We ran HSE06 on Tl$_2$RbBSe$_3$ [P2$_1$/c, monoclinic] and found that its theoretical energy band gap is 2.56 eV.
We ran PBEsol on CuZrP [Pnma, orthorhombic] (wavelength: 633, thickness: 10) and found that its CIE b* is 5, its chroma C* is 5, its solar absorptivity of a planar surface is 47 %, its visible light transmission (VLT) at 10 nm film thickness is 27 %, its hyperbolic bandwidth is 0.00 eV and its reflectivity difference ΔR between polarisations at λ = 633 nm is 7 points.
We ran r2SCAN on Be$_5$Lu [P6/mmm, hexagonal] and found that its crystallographic density D$_x$ is 5.52 g/cm^3, its energy above the convex hull of competing phases is 1 meV per atom, its cohesive energy E$_c$ is 4.06 eV atom⁻¹ and its density of states at the Fermi level is 0.23 per eV per atom.
We ran r2SCAN on mullite-type Ga$_4$Bi$_2$O$_9$ and found that its total magnetic moment per atom is 0.00 Bohr magnetons per atom.
When BaGeN$_2$ [I$\bar{4}$2d, tetragonal] is calculated with r2SCAN, the largest principal effective mass of holes is 1.34 m0, the splitting between the top two valence bands at the VBM is 0.52 eV, the smallest vertical energy difference between the electron band and the next band near the CB edge is 0.00 eV, the minimum splitting between the top two valence bands near the VBM is 0.00 eV, the magnitude of the exchange splitting of the conduction band edge is 0.00 eV and the abs(E$_v$↑ − E$_v$↓) is 0.00 eV.
When Cs3Sb2Br9 [P-3m1] is calculated with r2SCAN+rVV10 with independent particles and HSE06's gap, the ε$_∞$ (IPA) is 4.77, the spread in the absorption edge across light polarizations is 0.28 eV, the theoretical maximum solar cell efficiency for a film 50 nm thick is 7.7 % and the linear absorption coefficient at a wavelength of 589 nm is 0.00 per μm.
When PdCs$_2$Cl$_2$F$_4$ [I4/mmm, tetragonal] is calculated with HSE06, the theoretical minimum vertical gap between the valence and conduction bands is 2.95 eV.
We ran r2SCAN on Ni3GeSb [P-6m2] and found that its theoretical energy band gap is 0.00 eV.